| Compound | Case | Functional | Remark | Formation energy with Ir(s), HF(g) and H$_2$(g) as reference states [eV] | ΔΔE_ads vs. clean surface (positive = weaker binding) [eV] |
|---|---|---|---|---|---|
| IrF adsorbed on Ir(111) with a precoverage of 3.9 CO nm⁻² | 1.03 nm² of surface per periodic cell | RPBE//rev-vdW-DF2 | the same calculation in rev-vdW-DF2 missed its lab check on clean surfaces | 1.25 | 0.55 |